DFT results

When a film, in (101) orientation, of ScAgAs2 (≈11-Å-thick layer, indices in the ordered crystal's lattice basis) is calculated with PBEsol, the near-Fermi-level density of states (DOS, window half-width ≈ 0.2 eV) is 0.426 states/eV per atom.
When a neutral vacancy on the Sc sublattice (6-fold site) in cubic Sc5CuS8 [F-43m] (28-site supercell) is calculated with RS-DDH (remark: doubtful: the moment doesn't fit the electron count, so bands are partly filled on this k-mesh), the calculated max. energy gap near E_F is 1.159 eV, the calculated HOMO-LUMO energy gap ΔE_HL is 0.000 eV, the M_tot per cell is 2.5 μB and the largest local magnetic moment (spin contribution) is 0.373 μB.